Simulation summary

At the DD-RSH-CAM level, Na on Te's site in alpha-TeO2 (P41212) shows a nearest-neighbour Na–O distance, charge state +1 of 2.23 Å, a Na off-site displacement, q = +1 of 0.29 Å, a nearest-neighbour Na–O distance, charge state -1 of 2.23 Å, a Na off-site displacement, q = -1 of 0.18 Å, a nearest-neighbour Na–O distance, charge state -3 of 2.20 Å and a Na off-site displacement, q = -3 of 0.19 Å.
At the r2SCAN on HSE06 geometries level, a substitutional zinc dopant neighboring a substitutional aluminum dopant (ZnSi–AlSi) in diamond cubic Si (charge 0, spin 1/2, about Cs symmetry, nucleus: Si with 1 Zn at 2.32 Å and 3 Si at 2.33 to 2.36 Å, 4.06 Å from the atom with the most spin) (remark: the cell is far too small for this state; rough, as it's sensitive to the k-mesh; the isotropic part lacks core polarization) shows an isotropic hyperfine constant a(²⁹Si) of 8.02 MHz and a ²⁹Si anisotropic hyperfine parameter b (with A∥ = a + 2b) of -1.42 MHz.
According to ωB97M-V//ωB97X-D3(BJ), gaseous Ni(EtCp)H (name: (ethylcyclopentadienyl)hydridonickel) (remark: spin-contaminated) has an energy change on structural relaxation of the cation after vertical ionization of -0.49 eV.
According to harmonic transition-state theory on r2SCAN+rVV10//rev-vdW-DF2, the reaction Ru(tmm)(CO)3* + O* → Ru(CH2C(CH)CH2)(CO)3* + OH* on Ru(10-15) (tmm: trimethylenemethane) (remark: the same calculation in rev-vdW-DF2 missed its lab check on barriers; a lower path, on which other bonds change too, may exist; only an estimate, as no saddle converged) has a log10 of the forward reaction rate per site in s⁻¹ at unit coverages and 200 °C of -3.2, a log10 of the forward reaction rate per site in s⁻¹ at unit coverages and 300 °C of -0.3, a log10 of the forward reaction rate per site in s⁻¹ at unit coverages and 400 °C of 1.7 and a log10 of the backward rate constant in site⁻¹ s⁻¹ at 300 °C and unit coverages of -3.5.
According to RPBE//rev-vdW-DF2, SiH2I2/RuSi(110) (CsCl-type, Ru/Si-terminated) (remark: the same calculation in rev-vdW-DF2 missed its lab check on binding energies) has a Gibbs adsorption energy within the harmonic approximation at 200 °C and 10 Pa of 0.48 eV, a Gibbs adsorption energy within the harmonic approximation at 300 °C and 10 Pa of 0.75 eV and a Gibbs adsorption energy within the harmonic approximation at 400 °C and 10 Pa of 1.01 eV.
At the LAK + Boltzmann transport with a constant mean free path level, hexagonal NbRh3 (P63/mmc, No. 194) (DFT-r2SCAN optimised crystal structure) (remark: the same calculation in r2SCAN missed its lab check; may not be converged) shows an apparent charge-carrier density from the modulus of the mean Hall constant at 295 K of 3.43 ×10²² cm⁻³ and a Hall-effect mobility at 295 K per nm of carrier mean free path of 1.99 cm²/(V s).
At the DD-r2SCAN level, a nitrogen dopant on an oxygen site (NO) in monoclinic InGaZnO4 (P2/m, No. 10) (ordered cation arrangement, at the O site with 2 Ga and 2 Zn nearest neighbours, mean distance 1.99 Å, net magnetization 1 μB in charge state +2 and 2 μB in charge state +1, metastable structure in charge state +1) (remark: one charge is never the lowest (negative U); from an extrapolated curve; such barriers missed their lab check, and real ones can be far lower) shows an electron capture barrier Eb (classical, CCD, initial charge state q = +2) of 0.07 eV, a Marcus barrier height for electron trapping at the defect with charge +2 of 0.10 eV and a Marcus barrier for hole capture in charge state +1 of 1.79 eV.
According to PBE0-D3(BJ) on r2SCAN+rVV10 geometries, the reaction Si-F + HCl → Si-Cl + HF of one molecule with one Si-F bond in amorphous silicon oxyfluoride (SiOF) whose F atomic fraction is 7% (represented by Si36F8O68) (cleavage of one 1.58 Å bond chosen for a low-lying transition state, the Si under attack having one F neighbor at 1.58 Å and three O at 1.61, 1.61 and 1.61 Å, the leaving F bonded to 1 Si) (remark: the same calculation in r2SCAN+rVV10 missed its lab check on reaction energies; the glass is a bond-switching model) has a reaction energy E_rxn (w.r.t. the isolated molecule and bare glass, by-product outgassed, negative if downhill) of 0.36 eV.